HSE run on wurtzite AlN in P63mc, B–C defect pair (B_Al–C_N), charge +2, spin 1/2, about Cs symmetry, nucleus: B with 2 N at 1.50 to 1.51 Å and 1 C at 1.54 Å, part of the defect, 1.54 Å from the atom with the most spin (remark: in a test radical the isotropic part was over 25% off the all-electron value) finished: principal ¹¹B hyperfine coupling constant of smallest magnitude = -18.7 MHz, intermediate-magnitude principal value of A(¹¹B) = -23.1 MHz, ¹¹B hyperfine tensor eigenvalue of largest magnitude = -25.6 MHz, core spin-polarisation contribution to the ¹¹B Fermi contact term = 1.58 MHz
HSE run on h-BN in P63/mmc, B–B defect pair (B_N–B_N), at the measured lattice, charge +1, spin 1/2, about Cs symmetry, nucleus: B with 4 B at 1.56 to 1.81 Å, part of the defect and with the most spin, mean of 2 alike (remark: in a test radical the isotropic part was over 25% off the all-electron value) finished: principal ¹¹B hyperfine coupling constant of smallest magnitude = 0.87 MHz, intermediate-magnitude principal value of A(¹¹B) = -1.46 MHz, ¹¹B hyperfine tensor eigenvalue of largest magnitude = 43.4 MHz, core spin-polarisation contribution to the ¹¹B Fermi contact term = -18.8 MHz